| Formula | System | Functional | Remark | Shortest bond from adsorbate N to surface Ta [angstrom] |
|---|---|---|---|---|
| MeNH2 adsorbed on bare cubic TaN(100), distorted | adsorbed as the whole molecule, 0.65 per square nanometre | vdW-DF2 | the thin slab distorts; the surface is metastable, as it has a lower form | 2.36 |
| tetrakis(dimethylamino)hafnium (TDMAH) on clean tantalum (110) | adsorbed as the whole molecule, 0.81 per square nanometre | rev-vdW-DF2 | - | 2.27 |